Compound	Symmetry	Method	Index of refraction along a at a wavelength of 589 nm	n_b(589 nm)	Index of refraction for c-polarized light (589 nm)
alpha-AgI3O8	-	r2SCAN shifted to the HSE06 gap	2.18	2.19	2.00
Y3BS6	Cmc21	r2SCAN shifted to the HSE06 gap	2.58	2.51	2.58